Computed values

Within DFT-LDA, a parallel bilayer of MoSi2N4 midway between AbBcBbA BcCaCcB and AbBcBbA CaAbAaC stacking (sites lettered from the bottom, anions in capitals, doped by two symmetric gates, carriers at 300 K, atoms held fixed) (remark: not checked against measurements) is found to have an electronic free energy relative to AbBcBbA BcCaCcB stacking with 3×10¹³ holes per cm² of 9.84 meV per unit cell, an electronic free energy relative to AbBcBbA BcCaCcB stacking with 1×10¹³ holes per cm² of 9.89 meV per unit cell, an electronic free energy relative to AbBcBbA BcCaCcB stacking with 0.3×10¹³ holes per cm² of 9.82 meV per unit cell, an electronic free energy relative to AbBcBbA BcCaCcB stacking with no carriers of 9.75 meV per unit cell, an electronic free energy relative to AbBcBbA BcCaCcB stacking with 0.3×10¹³ electrons per cm² of 9.82 meV per unit cell and an electronic free energy relative to AbBcBbA BcCaCcB stacking with 1×10¹³ electrons per cm² of 9.85 meV per unit cell.
Within rev-vdW-DF2, a parallel bilayer of WSi2N4 midway between AbBcBbA BcCaCcB and AbBcBbA CaAbAaC stacking (stacking listed bottom to top, anions in uppercase, symmetric dual-gate doping, electronic temperature 300 K, fixed atomic positions) (remark: not checked against measurements) is found to have an electronic free energy relative to AbBcBbA BcCaCcB stacking with 3×10¹³ holes per cm² of 11.71 meV per unit cell, an electronic free energy relative to AbBcBbA BcCaCcB stacking with 1×10¹³ holes per cm² of 11.74 meV per unit cell, an electronic free energy relative to AbBcBbA BcCaCcB stacking with 0.3×10¹³ holes per cm² of 11.67 meV per unit cell, an electronic free energy relative to AbBcBbA BcCaCcB stacking with no carriers of 11.60 meV per unit cell, an electronic free energy relative to AbBcBbA BcCaCcB stacking with 0.3×10¹³ electrons per cm² of 11.68 meV per unit cell and an electronic free energy relative to AbBcBbA BcCaCcB stacking with 1×10¹³ electrons per cm² of 11.71 meV per unit cell.